orthorhombic Cu2SiS3 (Imm2, no. 44) by PET-OMat-S (machine-learned potential) => volume 17.8 Å^3/atom
Hf2SiO (P63/mmc) by DFT-LDA => volume 13.9 Å^3/atom
KBC (P63/mmc) by GGA-PBEsol => volume 11.3 Å^3/atom
monoclinic In2Ga2AsSb2P (Pm, no. 6) by MS2 => volume 27.5 Å^3/atom
In3GaAl2Sb6 (Pmm2) by r²SCAN => volume 32.1 Å^3/atom
tetragonal LaNi2Si2 (I4/mmm, no. 139) by HSE12s => volume 16.1 Å^3/atom
trigonal ZnWF6 (P312, no. 149) by DFT-LDA => volume 11.6 Å^3/atom
Pd8B3C (P422) by HISS => volume 11.6 Å^3/atom